DFT results

* Al3Pd2RhHf3 (No. 189): r²SCAN electric field gradient Vzz at Hf -11.3 ×10²¹ V/m², Hf quadrupolar asymmetry parameter ηQ 0.39, size of the Hf NMR quadrupolar coupling CQ 918 MHz, frequency of the uppermost Hf NQR line 194 MHz, electric field gradient Vzz at Rh -6.34 ×10²¹ V/m², Rh quadrupolar asymmetry parameter ηQ 0.00